1. LaSbS [P2₁/m]: r2SCAN+rVV10 formation energy -1.85 eV per atom
2. Ca4P2Se [Pnma]: r2SCAN formation energy -1.58 eV per atom